Simulation summary

When an Ag-for-Zn substitution in cubic zinc sulphide (total spin moment of 1 μB in the 0 charge state and 0 μB in the -1 charge state) is calculated with r2SCAN (remark: such values missed their lab check), the free-to-bound emission linewidth at 0 K (electron capture in charge state 0) is 0.17 eV and the free-to-bound emission linewidth at 0 K (hole capture in charge state -1) is 0.15 eV.
When one impact of a neutral 15 eV Ar atom on rearranged form of amorphous Al2O3 with F (incident along the normal, aimed at a point 0.1 Å from the highest Al atom, on a line that passes 0.84 Å from F 1.3 Å above the top and 0.10 Å from Al at the top, slab at 0 K, depths below the host's highest atom, negative above it) is calculated with r2SCAN molecular dynamics (remark: one trajectory, not a mean; a learned potential made the glass), the instantaneous penetration depth of the projectile at 53.5 fs is -1.47 angstrom, the instantaneous penetration depth of the projectile at 85.4 fs is -1.45 angstrom, the instantaneous penetration depth of the projectile at 121.3 fs is -1.88 angstrom, the instantaneous penetration depth of the projectile at 151.6 fs is -2.36 angstrom and the instantaneous penetration depth of the projectile at 183.2 fs is -2.87 angstrom.
When the removal of one surface atom as SiCl4(g) on rearranged form of α-cristobalite SiO2(101) with NH2, after adsorbing 4.9 HCl per nm² (1.63 nm² cell) is calculated with rev-vdW-DF2//r2SCAN+rVV10 (remark: not checked against measurements; an upper bound; the surface is metastable, as it has a lower form), the ΔE_removal at the most favorable site found, with any ligands drawn from the surface is 6.26 eV.
When a Hf atom (bonded to 6 O at 1.97 to 2.48 Å; 4.8 Å from the defect's centre; 3.5 Å into the amorphous HfO2 from the interface) at an O vacancy with added H (charge +3; 0.9 Å into the amorphous HfO2 from the interface) in a stack of 1L WSe₂ covered by amorphous HfO₂ is calculated with PBEsol ΔSCF on HSE06+D3(BJ) geometries (remark: atoms' shifts narrowly missed their lab check; one small model of the interface; includes a wider rearrangement of the stack; an unsure alignment; atoms move off their sites; the passivant doesn't stay bonded at the defect; a final state kept from drawing electrons into an empty level; the frozen core made Hf's shifts 21% too large in test molecules), the Hf 4f CLS vs. the same atom with the defect absent is 0.70 eV, the initial-state contribution to the Hf 4f core-level shift relative to the same atom without the defect is 0.75 eV and the final-state contribution to the Hf 4f core-level shift relative to the same atom without the defect is -0.05 eV.
When the Ca–H complex (Ca_Hf–Hᵢ) in monoclinic hafnia [P2₁/c, #14] (total spin moment of 1 μB in the 0 charge state and 0 μB in the -1 charge state) is calculated with HSE06 (remark: one charge is never the lowest (negative U); from an extrapolated curve; such barriers missed their lab check, and real ones can be far lower), the Marcus activation energy for electron capture by the defect in charge state 0 is 2.36 eV.
When Be at an interstitial site in hafnium [P6₃/mmc, #194] is calculated with RPBE on r2SCAN geometries (remark: not checked against measurements), the solution energy of Be relative to bulk Be is 1.66 eV.
When Mo on In's site next to interstitial F in bixbyite In2O3 [Ia-3] (charge 0, spin 1, on the In site with 6 O at a mean 2.19 Å, about C1 symmetry, nucleus: O with 1 Mo at 1.96 Å and 2 In at 2.10 to 2.17 Å, 1.96 Å from the atom with the most spin) is calculated with DD-PBE0 on HSE06 geometries, the ¹⁷O A_iso is -0.78 MHz, the electron–nuclear dipolar coupling constant T for ¹⁷O (A∥ = A_iso + 2T) is -2.80 MHz, the ¹⁷O quadrupole coupling constant is 3.89 MHz and the spin-up minus spin-down electron count in the atom's Voronoi cell is 0.042 electrons.
We ran r2SCAN+rVV10 on the etch step (*Ge)GeH2(OH) + HF(g) + H2O(g) → *GeH + GeH2F(OH)(g) + H2O(g) (HF breaking the last Ge-Ge back bond, with H2O as the proton's relay) on Ge(111), with one H on each top Ge atom (1.25 nm² cell) (remark: this method missed its lab check on barriers) and found that its activation energy from the adsorbed state is 1.60 eV, its saddle-point energy relative to the separated-reactant asymptote is 0.52 eV, its E_a,rev (from adsorbed products) is 1.13 eV and its max(E_later − E_earlier) over all pairs of states on the reaction pathway, desorption included is 1.60 eV.
We ran r2SCAN on the Al–Se complex (Al_Si–Se_Si) in diamond cubic silicon [Fd-3m, #227] (total spin moment of 0 μB in the +1 charge state and 1 μB in the 0 charge state) and found that its generalized coordinate change ΔQ, charge states +1/0 is 0.83 amu^½ Å and its largest atom displacement on changing charge state, +1/0 is 0.07 angstrom.
We ran r2SCAN on r2SCAN+rVV10 geometries on a Hf atom (bonded to 4 N, and to C of the surface) of intact adsorbed Hf(NMe2)4 on bare 4H-SiC(11-20) (coverage 0.93 per nm²) (remark: partly dissociated, with a bond stretched by over 18%) and found that its Bader atomic charge q(Hf) in the electronic ground state is 2.32 e.
We ran harmonic transition-state theory on optB88-vdW//rev-vdW-DF2 on the reaction SiH3N(CH3)2* → N(CH3)2* + SiH3* on Si-terminated IrSi(011) (axes b < a < c) precovered with 7.6 Cl per nm² (1.57 nm² cell) (remark: the same calculation in rev-vdW-DF2 missed its lab check on clean surfaces' barriers; it may split as it lands; the layer rearranges into a higher form than its reference, and a lower one may exist; may be too fast, as any rise to the separated fragments isn't counted) and found that its log10(k_1/s⁻¹), forward step, T = 200 °C is -12.4, its log10(k_1/s⁻¹), forward step, T = 300 °C is -8.5 and its log10(k_1/s⁻¹), forward step, T = 400 °C is -5.8.
When interstitial H (charge +1; 0.1 Å into the Si from the interface; nearest its centre are H at 0.0 Å, Si at 1.5 Å and O at 2.3 Å) in a stack of Si₄O₅N₂ on (001)-oriented Si is calculated with PBEsol on HSE06 geometries (remark: atoms' shifts narrowly missed their lab check; one small model of the interface; includes a wider rearrangement of the stack; atoms move off their sites), the defect-induced initial-state O 1s core-level shift for one atom 3.3 Å from the defect center is 0.37 eV, the defect-induced initial-state O 1s core-level shift for one atom 3.4 Å from the defect center is 0.20 eV, the defect-induced initial-state N 1s core-level shift for one atom 3.7 Å from the defect center is 0.24 eV and the defect-induced initial-state Si 2p core-level shift for one atom 3.8 Å from the defect center is 0.38 eV.
We ran vdW-DF2 on CoCp(CO)2 adsorbed on bare Pd(111) (0.95 intact molecules per nm²) (remark: the same calculation in r2SCAN+rVV10 missed its lab check) and found that its adsorption energy, negative when adsorption is favourable is -1.56 eV.
When a ferroelectric Pca2_1 Hf₀.₅Zr₀.₅O₂(001) film sandwiched between Ta-terminated TaN(111) electrodes under short-circuit conditions (8 cation planes thick, ordered alloy, rock-salt TaN strained to fit the film, abrupt single-domain model, polarization counted from cubic fluorite, with 1/2 O added and 1/2 H added for each outermost cation at its top interface, polarized toward the top interface, at the interface that the polarization points toward) is calculated with r2SCAN+rVV10 (remark: not checked against measurements; an electrode reconstructed), the interlayer spacing between the last cation layer of the film and the first electrode layer is 2.77 angstrom, the out-of-plane buckling of the electrode's atomic layer adjacent to the film is 0.49 angstrom, the electrode Bader charge (half nearest the interface) is 5.93 e/nm², the mean Bader charge q_Bader of the film's outermost H is -0.57 e, the mean Bader charge q_Bader of the film's outermost O is -1.30 e and the maximum height of the film's H atoms above its outermost cation plane is 2.13 angstrom.
When the gas-phase dissociation AlMe2(CH2Ph) → AlMe2 + CH2Ph is calculated with CCSD(T)//ωB97X-D3(BJ) (remark: not checked against measurements), the bond dissociation energy at 0 K is 3.10 eV.
When Mg segregated at the Σ5 (210)[001] symmetric tilt grain boundary in fcc Al (Al substitutional site, 2.9 Å off the boundary plane, 1 solute/0.89 nm²) is calculated with r2SCAN (remark: this method missed its lab check), the segregation energy relative to a substitutional site in bulk Al (negative = favorable segregation) is -0.05 eV.
When cubic rocksalt (B1) GaN with calcium and niobium substituting 16.7% and 8.33% of the cations, respectively (fully relaxed Ga₃₆Ca₈Nb₄N₄₈ supercell, one special quasi-random structure) is calculated with LDA (remark: the same calculation in HSE06 missed its lab check), the computed energy gap (counting any defect levels) is 1.7 eV.
When the reaction Ge-O + CH3OH → Ge-OCH3 + H-O of one molecule with one Ge-O bond in glassy GeO₂ (min. found across such bonds) is calculated with r2SCAN on r2SCAN+rVV10 geometries (remark: the same calculation in r2SCAN+rVV10 missed its lab check on reaction energies; a learned potential made the glass; the attacked bond doesn't fully break), the reaction energy ΔE referenced to the isolated molecule and the bare glass, negative if favorable is -0.56 eV.
When the reaction Ti(CH3)Cl3* → Ti(CH3)Cl2* + Cl* on Si-terminated C54-TiSi2(111) precovered with 17.6 Ti per nm² (1.36 nm² cell) is calculated with RPBE//rev-vdW-DF2 (remark: the program warned about an electronic state), the transition-state energy referenced to the vapour-phase reactant is -3.59 eV.
We ran optB88-vdW//rev-vdW-DF2 on the elementary step Al(CH₃CH(CH₂)CH₃)3Br* + TaBr₄* → Al(CH₃CH(CH₂)CH₃)2Br* + Ta(CH₃CH(CH₂)CH₃)Br₄* on the Al termination of Al₃Ta(110) (remark: the same calculation in rev-vdW-DF2 missed its lab check; a much lower path may exist) and found that its energy barrier measured from the isolated adsorbed reactants is 1.72 eV.
When the band of the symmetric N-H stretch of weakly hydrogen-bonded NH2 bonded to Si (one mode per cell) at the reacting site before the step N-H* + B2H6 → N-B2H5* + H2 on β-Si3N4(0001) with 6.0 NH2 and 6.0 NH per nm² (1.5 nm² cell) is calculated with r2SCAN+rVV10, the mean internuclear distance r of the bonds taking part in the stretch is 1.011 angstrom, the Cartesian IFC between the bonded atoms in the bond direction is 41.9 eV/Å² and the d_HB(H···N) is 2.24 angstrom.
We ran RPBE//rev-vdW-DF2 on the decomposition of CH₃OH* into CH₂OH* and H* over Ir(211) with MeCp preadsorbed at 1.6 × 10¹⁴ cm⁻² (1.82 nm² of surface per periodic cell) and found that its activation barrier relative to the adsorbed reactant is 0.64 eV and its activation energy of the reverse reaction from the separately adsorbed products is 1.31 eV.
We ran PBEsol on the band of the O-H stretch of OH bonded to Al (one mode per cell) at the reacting site after the step O-H* + MoO2Cl2 → O-MoO2Cl* + HCl on AlN(10-10), with one OH on each top Al and one H on each top N (0.9 nm² cell) (remark: the product may have lower forms) and found that its mean internuclear distance r of the bonds taking part in the stretch is 0.971 angstrom.
When an O atom (bonded to 2 In and 1 Ga; 3.90 Å from the defect) at an O vacancy (charge +2; the missing O was bonded to 1 In and 2 Ga; nearest metals Ga at 2.1 Å, In at 2.3 Å, Ga at 2.4 Å, Ga at 3.0 Å and In at 3.5 Å) in amorphous In-Ga oxide (In:Ga = 1:1) is calculated with LAK on r2SCAN geometries (remark: such values missed their lab check; a learned potential made the glass), the C_Q(¹⁷O) is 4.65 MHz.
We ran HSE06 ΔSCF on r2SCAN+rVV10 geometries on a surface As atom (bonded to 2 Ga and In, and to Mo of the adsorbate; 0.4 Å below the adsorbate-free surface's top heavy atom) beside intact adsorbed MoO2Cl2 on bare In₀.₅Ga₀.₅As (110) substrate (surface coverage 0.69 nm⁻²) (remark: its lab check passed, but had no case like this; the alloy is an ordered stand-in; its calibration, in a metal, may not carry over) and found that its As 3d5/2 binding energy (referenced to the vacuum level of the adsorbate-free surface, calibrated to one measured line) is 46.00 eV.
When an O atom (neighbours Ga at 1.81 Å (which has 4 O), Ga at 1.96 Å (5 O), In at 2.08 Å (6 O)) in amorphous ternary oxide containing indium and gallium in a mole ratio of 2 to 1 (no defects, quench #1, broadening = 1 eV, energy calibrated to expt. ZnO peak) is calculated with r2SCAN with a full core hole (remark: such values missed their lab check; a learned potential made the glass), the E_onset (O K-edge, σ = 0.25 Mb) is 532.02 eV, the O K-edge absorption centroid position in the 528–548 eV window is 538.73 eV, the O K-edge XANES peak energy (peak 1 of 2) is 533.8 eV and the O K-edge XAS peak position (peak 2 of 2) is 540.0 eV.
We ran HSE06 on an Os-for-Ga substitution in hexagonal gallium nitride (most stable geometry for each charge state) (remark: not checked against measurements) and found that its (+1/0) CTL above the VBM is 2.88 eV, its ∂(ε(+1/0) − E_VBM)/∂P is 1 meV/GPa and its ∂(E_CBM − ε(+1/0))/∂P is 37 meV/GPa.
We ran r2SCAN on HSE06 geometries on the Al–Al complex (Al_Zr–Al_Zr) in HZO [Pc, #7] (polar orthorhombic phase, Hf and Zr in alternate (001) planes, charge -1, spin 1/2, about C1 symmetry, nucleus: Al with 6 O at 1.87 to 2.04 Å, part of the defect, 1.87 Å from the atom with the most spin) (remark: this charge is never the stable one) and found that its aluminum-27 nuclear quadrupole coupling eQV_zz/h is -5.41 MHz and its spin-up minus spin-down electron count in the atom's Voronoi cell is -0.009 electrons.
We ran rev-vdW-DF2 on the reaction AlH2(acac)* → AlH(acac)* + H* on Al/Cu-terminated θ-CuAl2(101) (acac: acetylacetonate) (remark: this method puts whole depositions too far uphill) and found that its ΔE_r (each adsorbed species calculated separately) is -0.29 eV.
When an O atom (of a hydroxyl; neighbours Ga at 1.84 Å (which has 4 O), In at 2.15 Å (6 O); H at 0.987 Å; 0.99 Å from the defect) at interstitial H (charge +1; as a hydroxyl; nearest metals Ga at 2.2 Å, Ga at 2.5 Å, In at 2.6 Å, Ga at 2.8 Å and Ga at 3.0 Å) in amorphous ternary oxide containing indium and gallium in a mole ratio of 1 to 5 is calculated with r2SCAN ΔSCF (remark: a learned potential made the glass; without the cell's charged background, about 0.2 eV higher per unit of positive charge), the core-electron binding energy shift ΔCEBE of O 1s from the O mean in the defect-free film is 1.40 eV.
We ran PBEsol on HSE06 geometries on the Si–Y complex (Si_La–Y_La) in hexagonal lanthana (charge 0, spin 1/2, about Cs symmetry, nucleus: O with 1 Y at 2.19 Å and 3 La at 2.35 to 2.43 Å, 2.19 Å from the atom with the most spin, mean of 2 alike) (remark: this charge is never the stable one) and found that its ¹⁷O A_iso is -1.47 MHz, its electron–nuclear dipolar coupling constant T for ¹⁷O (A∥ = A_iso + 2T) is -3.81 MHz, its ¹⁷O quadrupole coupling constant is 0.68 MHz and its spin-up minus spin-down electron count in the atom's Voronoi cell is 0.066 electrons.
When an O atom (bonded to 1 In and 3 Zn; 3.38 Å from the defect) at an O vacancy (charge 0; the missing O was bonded to 2 In and 1 Zn; nearest metals In at 2.0 Å, In at 2.1 Å, Zn at 2.6 Å, Zn at 2.8 Å and Zn at 3.4 Å) in amorphous In-Zn oxide (In:Zn = 1:3) is calculated with r2SCAN (remark: such values missed their lab check; a learned potential made the glass; it may ionize in a larger cell), the C_Q(¹⁷O) is 3.10 MHz and the asymmetry parameter η of the electric field gradient tensor is 0.35.